Computed values

Crystal, Symmetry, Method, Lightness in the CIE L*a*b* color space, a* (CIELAB colour), CIE b*, Colour coordinate C* (CIELAB)
orthorhombic YPtGa intermetallic, Pnma, r²SCAN, 74, 3, 6, 7